{"compound": "WMoRu6", "space_group": "P-6m2, hexagonal", "system": "on the lattice of WMoCo6", "method": "PBE", "mean distance to the closest neighbouring atom [Å]": 2.518, "Ru-site bond length averaged over the 12 nearest neighbours [Å]": 2.535}